According to r2SCAN, Li_i at the P core of the Lomer edge dislocation in gallium(III) phosphide (F-43m) (Burgers vector 1/2⟨110⟩, line along ⟨110⟩, glide plane (001), core structure: 5/7 ring, one defect per 15.4 Å of line) (remark: the crystal between the cell's cores is strongly sheared) has a distance from Li to its nearest atom (at the core, charge -1) of 2.42 Å, a Löwdin charge of Li (at the core, charge -1) of 0.74 e, a distance of its best site from the core's centre (charge -1) of 4.1 Å and an excess Voronoi volume of its best site in the clean core (charge -1) of 7.0 %.